Calculated properties

r²SCAN run on Sc2Tl [#194] finished: max. atomic moment = 0.48 μ_B, magnetisation μ0M = 0.17 T, magnitude of the spin polarization at the Fermi level = 85 %, energy change from FM to the most stable non-FM ordering = 8 meV per magnetic atom
PBEsol run on Cl8Fe2O2Tl7 [#139] finished: max. atomic moment = 3.15 μ_B, magnetisation μ0M = 0.00 T, magnitude of the spin polarization at the Fermi level = 0.0 %, energy change from FM to the most stable non-FM ordering = -248 meV per magnetic atom
r²SCAN run on Mn2Fe3Co [P4/nmm] finished: max. atomic moment = 3.70 μ_B, magnetisation μ0M = 0.00 T, magnitude of the spin polarization at the Fermi level = 0.0 %, energy change from FM to the most stable non-FM ordering = -84 meV per magnetic atom
r²SCAN run on CoRb4S4 [#114] finished: max. atomic moment = 2.75 μ_B, magnetisation μ0M = 0.00 T, energy change from FM to the most stable non-FM ordering = -11 meV per magnetic atom
PBE run on LiSr(O2)3 [R-3] finished: max. atomic moment = 0.32 μ_B, magnetisation μ0M = 0.37 T, magnitude of the spin polarization at the Fermi level = 100 %, energy change from FM to the most stable non-FM ordering = 37 meV per magnetic atom
r²SCAN run on O4RhRu [#109] finished: max. atomic moment = 0.60 μ_B, magnetisation μ0M = 0.00 T, magnitude of the spin polarization at the Fermi level = 0.0 %, energy change from FM to the most stable non-FM ordering = -21.3 meV per magnetic atom
r2SCAN+U run on MgMn19O20 [#82] finished: max. atomic moment = 4.00 μ_B, magnetisation μ0M = 0.11 T, energy change from FM to the most stable non-FM ordering = -173 meV per magnetic atom
r²SCAN run on Fe2Sc3Si4Ti [#8] finished: max. atomic moment = 1.69 μ_B, magnetisation μ0M = 0.12 T, magnitude of the spin polarization at the Fermi level = 2 %, energy change from FM to the most stable non-FM ordering = -53 meV per magnetic atom
r2SCAN+rVV10 run on ZnCoSe2 [R3m] finished: max. atomic moment = 2.31 μ_B, magnetisation μ0M = 0.00 T, energy change from FM to the most stable non-FM ordering = -122 meV per magnetic atom
r2SCAN+U run on K2O10V5 [#12] finished: max. atomic moment = 1.44 μ_B, magnetisation μ0M = 0.41 T, energy change from FM to the most stable non-FM ordering = 3 meV per magnetic atom
r2SCAN+U run on CoFe4GeO8 [#44] finished: max. atomic moment = 3.88 μ_B, magnetisation μ0M = 1.16 T, energy change from FM to the most stable non-FM ordering = -63 meV per magnetic atom
r2SCAN+U run on CoF3 [#12] finished: max. atomic moment = 3.10 μ_B, magnetisation μ0M = 0.00 T, energy change from FM to the most stable non-FM ordering = -158.4 meV per magnetic atom; vs experiment: CoF3 (rhombohedral VF3 type, R-3c): ordered moment 4.4 μB (for Co, neutron diffraction)